Calculated properties

We ran r²SCAN+rVV10 on one N atom on free-standing graphene with a Stone-Wales defect (at the transition state for passing through) (remark: bonds of the sheet break open) and found that its distance from the sheet's mid-plane is 0.82 Å, its Bader charge of N is -1.08 e, its magnetic moment in the PAW sphere of N is 0.15 μB, its shortest distance from the guest N to the sheet's C is 1.38 Å, its largest displacement of an atom of the sheet is 1.26 Å and its deformation energy of the sheet is 5.36 eV.
When an O atom (bonded to 4 Zn at 1.91 to 2.07 Å) in amorphous oxide of In and Zn in the atomic ratio 1:2 (quenched structure 6, no defects) is calculated with HSE06 on r²SCAN geometries (remark: such values missed their lab check; a learned potential made the glass), the quadrupole coupling C_Q of ¹⁷O is 2.12 MHz.
When the reaction O-Ni(acac)* + H2O + H2O → O-Ni(OH)* + Hacac + H2O (co-reactant's ligand exchange; following O-H* + Ni(acac)2 → O-Ni(acac)* + Hacac; the grafted Ni is bonded to one O and one OH of the surface) on hydroxylated α-cristobalite SiO2(101) with 4.9 single silanols per nm² (1.63 nm² surface cell) is calculated with r²SCAN+rVV10 (remark: not checked against measurements), the co-adsorption energy of both molecules before reaction (negative if bound) is -1.73 eV, the reaction energy (from the separated reactants to the separated products) is 1.19 eV, the reaction energy (from the separated reactants to the adsorbed products, before desorption) is -0.91 eV and the desorption energy of both gaseous products is 2.10 eV.
When the aqueous cleavage of the Si-Si bond of SiH(OH)-SiH2 in the ring SiH(OH)(SiH2)5 (a cluster model of amorphous silicon) by water (associative mechanism in pure water, 3 extra explicit H2O, alternative to the lowest-energy path found) is calculated with ωB97M-V/SMD//B3LYP-D4 (remark: this method missed its lab check; the vibrations don't confirm a saddle), the Gibbs energy barrier at 25 °C (largest rise from the reactants or any minimum reached first) is 91.6 kJ/mol.
We ran RPBE ΔSCF on r²SCAN+rVV10 geometries on a surface Mo atom (bonded to 10 Mo, and to O of the adsorbate; 0.1 Å above the adsorbate-free surface's top heavy atom; one of 2 alike) beside intact adsorbed Cr(CO)6 on adsorbate-free Mo(110) (θ = 0.89 nm⁻²) (remark: its lab check passed, but had no case like this) and found that its core-level Mo 3d5/2 binding energy (from the Fermi level, calibrated to one measured line) is 227.83 eV and its core-level Mo 3d5/2 binding-energy shift (relative to the substrate's own line) is -0.07 eV.
When Ar trapped at a vacancy in W (Im-3m) (vacancies in equilibrium, under 1 bar of Ar, if no compound forms) is calculated with RPBE on rescaled r²SCAN geometries (remark: not checked against measurements), the log10 of the solubility in Ar atoms per host atom (100 °C) is -138.7, the log10 of the solubility in Ar atoms per host atom (400 °C) is -79.7 and the log10 of the solubility in Ar atoms per host atom (800 °C) is -52.2.
We ran r2SCAN on Sc at the Ce position (Sc_Ce) in fluorite cerium(IV) oxide (total spin moment of 1 μB in the 0 charge state and 0 μB in the -1 charge state) and found that its mass-weighted displacement ΔQ between the charge states (0/-1) is 2.68 amu^½ Å and its largest displacement of an atom between the charge states (0/-1) is 0.20 Å.
When Al substituting for Ru at the Σ7 (321)[-111] symmetric tilt grain boundary in CsCl-type RuAl (antisite on the Ru sublattice, 1.2 Å from the boundary plane, areal density 1/1.00 nm⁻²) is calculated with r2SCAN (remark: not checked against measurements), the segregation energy from a substitutional site in bulk RuAl (negative if bound) is -0.38 eV.
When a single Si atom adsorbed on Zn(0001) is calculated with r²SCAN+rVV10, the distance to the nearest Zn atom (at the easiest hop's saddle) is 2.39 Å, the height above the clean surface's outermost atom (at the easiest hop's saddle) is 1.82 Å, the Bader charge (at the easiest hop's saddle) is -0.14 e and the magnitude of its Hirshfeld spin moment (at the easiest hop's saddle) is 0.00 μB.
We ran RPBE on r²SCAN geometries on Ta impurity in cubic RuTi (Pm-3m) (rich limits from the elemental reference phases or the onset of spontaneous vacancy formation, neglecting secondary compound phases) (remark: the same calculation in r2SCAN missed its lab check; this route is in doubt) and found that its equilibrium activation energy of diffusion by Ru vacancies, from its most stable site (Ru-rich) is 9.18 eV and its equilibrium activation energy of diffusion by Ru vacancies, from its most stable site (Ti-rich) is 4.92 eV.
We ran r2SCAN on hcp-Hf symmetric tilt GB, GB plane (30-32), tilt axis [1-210] (remark: not checked against measurements; may depend on the cell's size) and found that its work of separation is 3.37 J/m².
When scission of Ni(CH2CHCH2)2* into Ni(CH2CHCH2)(CH2CHCH)* and H* on the (100) face of the δ phase of Ni2Si terminated by Ni (axes b < a < c) is calculated with RPBE//rev-vdW-DF2 (remark: this method puts whole depositions too far uphill), the reaction energy (each species adsorbed separately) is 0.33 eV.
When the gas-phase dissociative ionization e⁻ + W(CO)5(SMe2) → W(CO)5 + Me2S⁺ + 2 e⁻ is calculated with B2GP-PLYP-D3(BJ)//ωB97X-D3(BJ) (remark: not checked against measurements), the thermochemical threshold energy at 0 K is 10.35 eV.
We ran RPBE//rev-vdW-DF2 on Ir(EtCp)(chd) adsorbed on Ir(111) precovered with 3.7 NH per nm² (1.61 nm² cell, chd: 1,3-cyclohexadiene) (remark: the same calculation in rev-vdW-DF2 missed its lab check on clean surfaces; the layer has a lower arrangement that the search missed; the search may have missed a lower arrangement of the layer; it binds differently on the clean surface) and found that its change in adsorption energy from the clean surface (positive if weaker) is -0.30 eV.
When a single Mo adatom on Al(111) with Ru in a quarter of its top layer is calculated with transition-state theory on r²SCAN+rVV10 (remark: not checked against measurements; the adatom is metastable, as it's lower once it enters or rearranges the surface; the adatom is partly embedded, or the surface buckles under it; functionals disagree on its spin; the added element's arrangement is assumed), the rate per path of hopping in the easiest direction (25 °C) is 3.2e-20 s⁻¹, the rate per path of hopping in the easiest direction (100 °C) is 1e-13 s⁻¹, the rate per path of hopping in the easiest direction (250 °C) is 2.8e-06 s⁻¹ and the rate per path of hopping in the easiest direction (400 °C) is 0.037 s⁻¹.
When the NH3-assisted hydrolysis of the Si-H bond of Si(OSiH3)2(SiH3)-H in aqueous solution (cluster model of silicon's native oxide) (microsolvated by 3 extra waters, 1 mol/L etchant, associative route) is calculated with ωB97M-V/SMD//B3LYP-D4 (remark: this method missed its lab check), the electronic energy of the reactant complex relative to the separated reactants is -30.8 kJ/mol, the electronic energy of the first transition state relative to the separated reactants (Si-O forms and H transfer) is -17.0 kJ/mol, the electronic energy of the intermediate relative to the separated reactants (adduct) is -49.9 kJ/mol, the electronic energy of the second transition state relative to the separated reactants (Si-H breaks and H transfer) is 4.8 kJ/mol and the electronic energy of the product complex relative to the separated reactants is -117.9 kJ/mol.
We ran r2SCAN on tin interstitial in amorphous ZrB2 (initial guess: largest voids, structure relaxed, mean across sites) (remark: a learned potential made the glass) and found that its Bader charge of Sn (at rest) is -0.27 e, its Bader volume of Sn (at rest) is 21.3 Å³, its magnetic moment of Sn (at rest) is 0 μB and its distance from Sn to its nearest atom (at rest) is 2.35 Å.
We ran HSE06 on interstitial H near the SiO2/Ge(001) interface (7.2 Å from interface 2 into the Ge, q = +1: bonded to 2 Ge, q = -1: bonded to 1 Ge) (remark: one site in one model) and found that its net spin moment (charge state +1) is 0.00 μB, its length of the H atom's shortest bond, to Ge (charge state +1) is 1.667 Å and its intrinsic atomic orbital (IAO) charge of the H atom (charge state +1) is -0.10 e.
When a suspended 0.65 nm diameter [0001]-oriented nanowire of hexagonal tantalum disilicide (P6_222) (wire stoichiometry Ta5Si10, 15 atoms in the 1D unit cell) is calculated with r2SCAN (remark: not checked against measurements; partly reconstructed from the ideal cut), the excess energy over the bulk crystal (0 K) is 1.084 eV/atom and the excess energy per nominal surface area (0 K) is 1.95 J/m².
When Rh(CH2CHCHCH2)(ads) → Rh(ads) + CH2CHCHCH2(ads) on Rh(100) is calculated with r²SCAN+rVV10//rev-vdW-DF2 (remark: the same calculation in rev-vdW-DF2 missed its lab check), the activation barrier from the adsorbed reactant is 0.25 eV.
We ran ωB97M-V/SMD//B3LYP-D4 on Si–Si bond breaking by F⁻ attack on SiF3-SiH2SiH3 in water (cluster model for Si) (microsolvated by 3 extra waters, 1 mol/L etchant, associative route) (remark: this method missed its lab check) and found that its electronic energy of the product complex relative to the separated reactants is -201.0 kJ/mol.
We ran r²SCAN with HSE06 band edges on Cd at the Pb position (Cd_Pb) in tetragonal lead titanium oxide (P4mm) (growth conditions chosen to minimise the dopant's formation energy, chemical potentials of -1.62 eV (Cd) and -1.59 eV (Pb) referenced to the elements) (remark: not checked against measurements) and found that its formation energy with Fermi level at valence band top (charge 0) is 0.60 eV and its formation energy with Fermi level in mid gap is 0.60 eV.
We ran r2SCAN on an H atom (neighbours Ga at 1.65 Å (which has 3 O), In at 1.95 Å (5 O); nearest O at 2.58 and 2.62 Å) at an O vacancy with one H 3.0 Å away (charge 0; as H on metal; the missing O was bonded to 2 In, 1 Ga and 1 Zn; the metals nearest to the vacant site are In at 1.9 Å, In at 2.0 Å, In at 2.6 Å, In at 2.9 Å and In at 3.4 Å) in amorphous In-Ga-Zn oxide (In:Ga:Zn = 2:3:1) (remark: not checked against measurements; a learned potential made the glass; the structure isn't a minimum in HSE06; this form is never the stable one in HSE06) and found that its isotropic ¹H hyperfine coupling is 15.4 MHz, its principal ¹H hyperfine value (smallest in size) is 13.8 MHz, its principal ¹H hyperfine value (middle in size) is 14.4 MHz and its principal ¹H hyperfine value (largest in size) is 18.1 MHz.
We ran HSE06 (partly with r²SCAN force constants) + T-matrix and Boltzmann transport on Pd at the Zn position (Pd_Zn) in wurtzite zinc(II) oxide (defect charge +1, spin moment 3 μB, concentration 1·10²⁰ cm⁻³, neglecting scattering by free electrons and holes) (remark: the same calculation in r2SCAN missed its lab check on dopants that give free carriers; the defect's scattering is probably a little low; leaves out scattering by the defect's spin or reorientation) and found that its mean phonon-defect scattering rate (1.5 THz) is 2.1 ns⁻¹, its mean phonon-defect scattering rate (2 THz) is 17 ns⁻¹, its mean phonon-defect scattering rate (3 THz) is 42 ns⁻¹ and its mean phonon-defect scattering rate (4 THz) is 36 ns⁻¹.